Simulation summary

melt-quenched amorphous Si–Sc–Mg–Al–O–N (26.1 at.% Si, 5.4 at.% Sc, 3.8 at.% Mg, 3.1 at.% Al, 47.4 at.% O and 14.2 at.% N)
functional: a learned potential
ρ: 2.752 g/cm³
atom density: 78.595 atoms/nm³
mean cation co-ordination number: 4.313

amorphous Ta63Ge21Si9W7 oxide
functional: r²SCAN+rVV10
remark: a learned potential made the glass
ρ: 6.215 g/cm³
modulus of elasticity in tension: 77.959 GPa
mean number of nearest neighbours around a cation: 5.120
average bond length: 1.884 Å
formation energy: -2.698 eV atom⁻¹

amorphous indium zinc tin oxide (Zn/(In+Zn+Sn) = 0.26, Sn/(In+Zn+Sn) = 0.25)
functional: r²SCAN+rVV10
remark: a learned potential made the glass
ρ: 6.54 g/cm³

amorphous Te0.55Se0.4Ge0.05
functional: r²SCAN+rVV10
remark: a learned potential made the glass
ρ: 5.21 g/cm³

amorphous Te0.77As0.13Ge0.1
functional: r²SCAN+rVV10
remark: a learned potential made the glass
ρ: 5.495 g/cm³
modulus of elasticity in tension: 18.840 GPa
mean coordination: 2.467
average bond length: 2.717 Å
formation energy: 0.096 eV atom⁻¹

amorphous B55Al26Y19 oxide
functional: r²SCAN+rVV10
remark: a learned potential made the glass
ρ: 3.171 g/cm³
modulus of elasticity in tension: 90.862 GPa
mean number of nearest neighbours around a cation: 4.300
average bond length: 1.817 Å
formation energy: -3.007 eV atom⁻¹

amorphous silicon aluminum oxynitride (Si0.89Al0.11O1.667N0.185)
functional: r²SCAN+rVV10
remark: a learned potential made the glass
ρ: 2.480 g/cm³
modulus of elasticity in tension: 93.823 GPa
mean number of nearest neighbours around a cation: 3.981
average bond length: 1.650 Å
formation energy: -2.731 eV atom⁻¹

amorphous germanium-antimony-tellurium (25 at.% Ge, 25 at.% Sb and 50 at.% Te)
functional: r²SCAN+rVV10
remark: a learned potential made the glass
ρ: 5.77 g/cm³

amorphous Sn0.8Al0.2Ox
functional: r²SCAN+rVV10
remark: a learned potential made the glass
ρ: 6.09 g/cm³

amorphous LaAlOx (La:Al = 84:16)
functional: r²SCAN+rVV10
remark: a learned potential made the glass
ρ: 5.833 g/cm³
modulus of elasticity in tension: 81.788 GPa
mean number of nearest neighbours around a cation: 6.058
average bond length: 2.390 Å
formation energy: -3.602 eV atom⁻¹

amorphous Ti0.48Al0.29Nb0.23Ox
functional: r²SCAN+rVV10
remark: a learned potential made the glass
ρ: 4.058 g/cm³
modulus of elasticity in tension: 123.498 GPa
mean number of nearest neighbours around a cation: 5.473
average bond length: 1.926 Å
formation energy: -3.148 eV atom⁻¹

amorphous silicon lanthanum oxynitride (Si0.81La0.19O1.482N0.282)
functional: r²SCAN+rVV10
remark: a learned potential made the glass
ρ: 3.300 g/cm³
modulus of elasticity in tension: 81.466 GPa
mean number of nearest neighbours around a cation: 4.493
average bond length: 1.895 Å
formation energy: -2.778 eV atom⁻¹

amorphous zirconium scandium hafnium oxynitride (Zr0.67Sc0.21Hf0.12O0.776N0.746)
functional: r²SCAN+rVV10
remark: a learned potential made the glass
ρ: 5.753 g/cm³
modulus of elasticity in tension: 149.215 GPa
mean number of nearest neighbours around a cation: 5.784
average bond length: 2.152 Å
formation energy: -2.677 eV atom⁻¹

amorphous HfAl2O5
functional: r²SCAN+rVV10
remark: a learned potential made the glass
ρ: 5.72 g/cm³

amorphous indium tin oxide (In0.86Sn0.14O1.57)
functional: r²SCAN+rVV10
remark: a learned potential made the glass
ρ: 6.897 g/cm³
modulus of elasticity in tension: 112.385 GPa
mean number of nearest neighbours around a cation: 5.776
average bond length: 2.156 Å
formation energy: -1.782 eV atom⁻¹

amorphous Hf0.55La0.39Zr0.06Ox
functional: r²SCAN+rVV10
remark: a learned potential made the glass
ρ: 7.943 g/cm³
modulus of elasticity in tension: 117.790 GPa
mean number of nearest neighbours around a cation: 6.637
average bond length: 2.276 Å
formation energy: -3.763 eV atom⁻¹